Simulation summary

With PET-OMat-S (machine-learned potential), we obtain for EuCuSF in No. 129 (-1% axial strain in the [001] direction) an E(ε) − E(0) of 0.401 meV atom⁻¹ and a longitudinal stress in uniaxial tension (+) or compression (−) of -0.736 GPa.
With optPBE-vdW, we obtain for Cu<sub>2</sub>ZnGeTe<sub>4</sub> in No. 82 (+1.5% [001] uniaxial strain, lateral dimensions fixed) an E(ε) − E(0) of 1.160 meV atom⁻¹ and a longitudinal stress in uniaxial tension (+) or compression (−) of 0.924 GPa.
Calculations on LaRu<sub>2</sub>FeO<sub>6</sub> in No. 146 (+2.4% isotropic strain within the (0001) plane) with SevenNet-l3i5 (machine-learned potential) yield an E(ε) − E(0) of 9.975 meV atom⁻¹ and an average in-plane stress (tensile positive) of 5.827 GPa.
With MACE-MPA-0 (machine-learned potential), we obtain for TiMo<sub>3</sub> in No. 225 (+3% isotropic strain within the (111) plane) an E(ε) − E(0) of 23.67 meV atom⁻¹ and an average in-plane stress (tensile positive) of 8.154 GPa.
Calculations on V<sub>4</sub>Co<sub>5</sub>Sb<sub>5</sub> in No. 82 (+2% isotropic strain within the (100) plane) with PET-OMat-S (machine-learned potential) yield an E(ε) − E(0) of 9.403 meV atom⁻¹ and an average in-plane stress (tensile positive) of 4.218 GPa.
Calculations on La<sub>2</sub>Cu<sub>2</sub>O<sub>5</sub> in No. 55 (-2.4% isotropic strain within the (001) plane) with r²SCAN (remark: doubtful) yield an E(ε) − E(0) of 12.27 meV atom⁻¹.
With PET-OMat-S (machine-learned potential), we obtain for TaVIr<sub>10</sub> in No. 44 (+1.2% isotropic strain within the (001) plane) an E(ε) − E(0) of 7.633 meV atom⁻¹ and an average in-plane stress (tensile positive) of 6.862 GPa.
With r²SCAN, we obtain for MgTi<sub>2</sub>TaO<sub>6</sub> in No. 146 (+1.6% isotropic strain within the (0001) plane) an E(ε) − E(0) of 4.640 meV atom⁻¹ and an average in-plane stress (tensile positive) of 4.705 GPa.
With GGA-PBEsol, we obtain for LiYTi<sub>2</sub>O<sub>6</sub> in No. 146 (+0.5% axial strain in the [11-20] direction) an E(ε) − E(0) of 0.120 meV atom⁻¹ and a longitudinal stress in uniaxial tension (+) or compression (−) of 0.870 GPa.
With r²SCAN, we obtain for PbTi2SnO6 in Amm2 (-1% uniaxial strain along [100]) an E(ε) − E(0) of 0.468 meV atom⁻¹ and a longitudinal stress in uniaxial tension (+) or compression (−) of -1.228 GPa.
Calculations on Bi<sub>2</sub>Te<sub>3</sub> in No. 43 (+2% isotropic strain within the (100) plane) with GGA-PBEsol yield an E(ε) − E(0) of 2.859 meV atom⁻¹ and an average in-plane stress (tensile positive) of 0.661 GPa.
With GGA-PBEsol, we obtain for Bi2TeO6 in Cmce (-1% biaxial strain in the (100) plane) an E(ε) − E(0) of 2.157 meV atom⁻¹ and an average in-plane stress (tensile positive) of -2.319 GPa.
With EAM (force field), we obtain for FeAl in Pm-3m (+1.5% shear strain between [001] and [110]) an E(ε) − E(0) of 0.598 meV atom⁻¹ and a tangential stress of 0.950 GPa.
Calculations on RuCuAl<sub>4</sub> in No. 123 (+1.5% isotropic strain within the (001) plane) with r²SCAN (remark: doubtful) yield an E(ε) − E(0) of 3.565 meV atom⁻¹.
With SevenNet-l3i5 (machine-learned potential), we obtain for Sr<sub>2</sub>WTiO<sub>6</sub> in No. 12 (-2.4% [100] uniaxial strain, lateral dimensions fixed) an E(ε) − E(0) of 5.267 meV atom⁻¹ and a longitudinal stress in uniaxial tension (+) or compression (−) of -5.374 GPa.
Calculations on chalcopyrite-type CuPN<sub>2</sub> (+1.6% isotropic strain within the (100) plane) with r²SCAN yield an E(ε) − E(0) of 4.941 meV atom⁻¹ and an average in-plane stress (tensile positive) of 5.396 GPa.